Simulation summary

1. hexagonal barium titanium oxide in P6$_3$/mmc, sodium substituting for barium (Na$_{Ba}$) (site 1 of 2), 1 in 6: PBEsol lattice parameter along the a axis 5.672 angstrom, lattice constant c 13.83 angstrom, ⟨d$_{NN}$⟩ (dopant site, 12-fold coordination) 2.849 angstrom, volume change per atom -0.869 %